First-principles data

formula	case	functional	remark	C_Q (e²qQ/h) of ¹⁷O [MHz]
In-Ga-Zn oxide (amorphous, 10:1:1 metal atomic ratio)	O atom (bonded to 3 In and 1 Ga at 2.00 to 2.36 Å), defect-free, quenched sample 6	r2SCAN with semicore states	such values missed their lab check; a learned potential made the glass	1.65
amorphous In-Ga-Zn oxide (In:Ga:Zn = 1:2:1)	O atom (bonded to 2 In and 2 Ga at 1.83 to 2.50 Å), defect-free, quenched sample 7	LAK on r2SCAN geometries	such values missed their lab check; a learned potential made the glass	-3.13
amorphous In-Ga-Zn oxide (In:Ga:Zn = 1:4:1)	O atom (bonded to 3 Ga and 1 Zn; 3.95 Å from the defect) at an O vacancy with one H 3.1 Å away (charge -1; as H on metal; the missing O was bonded to 3 Ga; the metals nearest to the vacant site are Ga at 1.6 Å, Ga at 2.3 Å, Ga at 2.6 Å, Ga at 3.0 Å and Zn at 3.2 Å)	LAK on r2SCAN geometries	such values missed their lab check; a learned potential made the glass; it may ionize in a larger cell; metals trap two of the electrons, and in HSE06 such forms are almost never as stable as charge +1; includes a lasting rearrangement of the glass	2.04
amorphous In-Ga-Zn oxide (In:Ga:Zn = 5:1:3)	O atom (bonded to 1 In and 2 Zn; 3.34 Å from the defect) at an O vacancy with one H 3.8 Å away (charge -1; as H on metal; the missing O was bonded to 1 Ga and 2 Zn; the metals nearest to the vacant site are In at 1.6 Å, In at 1.8 Å, Zn at 1.9 Å, Zn at 3.5 Å and In at 3.6 Å)	HSE06 on r2SCAN geometries	such values missed their lab check; a learned potential made the glass; it may ionize in a larger cell; metals trap two of the electrons, and in HSE06 such forms are almost never as stable as charge +1	2.80